We ran HSE12 on neutral As on the Al site (As_Al) (next to 1 N) in Al4NPAs2 (Pmm2, orthorhombic) (32 atoms per supercell) and found that its density of states within about 0.4 eV of the Fermi level is 0.002 states/eV per atom.
When an Al-on-Si substitution (Al_Si) (site 1 of 2) in Ca3Ni4Si4N3 (I4/mmm, tetragonal) (12.5% Al doping) is calculated with DFT (LDA), the density of states within about 0.4 eV of the Fermi level is 0.269 states/eV per atom.
When Ag substituting for Mg in Mg2ScPd2 (P-3m1) (1 in 12) is calculated with TM, the density of states within about 0.4 eV of the Fermi level is 0.537 states/eV per atom.
When Ta4B7P (Cmmm, orthorhombic) (close dopant pair) is calculated with HISS, the density of states within about 0.4 eV of the Fermi level is 0.296 states/eV per atom.
We ran hybrid DFT (HSE06) on a neutral Si vacancy in CeNi2Si2 (I4/mmm) (25-atom cell) and found that its density of states within about 0.4 eV of the Fermi level is 0.585 states/eV per atom.
When a B-on-C substitution (B_C) (next to 3 Nb and 3 W) in Ta3Nb3W2C4 (P3m1, trigonal) (1 in every 16 substituted) is calculated with DFT (r2SCAN), the density of states within about 0.4 eV of the Fermi level is 0.357 states/eV per atom.
We ran OFR2 on Ba2Pt4GeSb3 (P-4m2, tetragonal) and found that its density of states within about 0.4 eV of the Fermi level is 0.503 states/eV per atom.
When La2Co3Ir (R-3m, rhombohedral) is calculated with hybrid DFT (HSE06), the density of states within about 0.4 eV of the Fermi level is 0.556 states/eV per atom and the highest zone-centre vibration of the computed cell is 228.0 cm⁻¹.